## HgZnGeSe₄ (I4̄)
r2SCAN with spin-orbit coupling results
split-off energy Δ0 at the VBM in r²SCAN: 0.368 eV
r2SCAN spin splitting at the valence band maximum: 3 meV
Rashba parameter at the VBM (r2SCAN): 0.22 eV Å
spin splitting at the bottom of the conduction band with the r2SCAN meta-GGA: 0.000 meV
r2SCAN Rashba coefficient αR at the CBM: 0.05 eV Å

## chalcopyrite InGaP2 (I-42d)
r2SCAN with spin-orbit coupling results
split-off energy Δ0 at the VBM in r²SCAN: 0.091 eV
r2SCAN spin splitting at the valence band maximum: 0.000 meV
Rashba parameter at the VBM (r2SCAN): 0.03 eV Å
spin splitting at the bottom of the conduction band with the r2SCAN meta-GGA: 0.000 meV
r2SCAN Rashba coefficient αR at the CBM: 0.00 eV Å

## Li₂Hg₂GeTe₅ (P1)
r2SCAN with spin-orbit coupling results
split-off energy Δ0 at the VBM in r²SCAN: 0.766 eV
r2SCAN spin splitting at the valence band maximum: 7 meV
Rashba parameter at the VBM (r2SCAN): 0.38 eV Å
single-axis spin fraction at the valence band edge in r²SCAN: 93 %
overall uniaxial spin fraction at the valence band maximum in r²SCAN: 77 %

## stannite Cu₂HgGeS₄
r2SCAN with spin-orbit coupling results
split-off energy Δ0 at the VBM in r²SCAN: 0.066 eV
r2SCAN spin splitting at the valence band maximum: 3 meV
Rashba parameter at the VBM (r2SCAN): 0.16 eV Å
single-axis spin fraction at the valence band edge in r²SCAN: 50 %
overall uniaxial spin fraction at the valence band maximum in r²SCAN: 50 %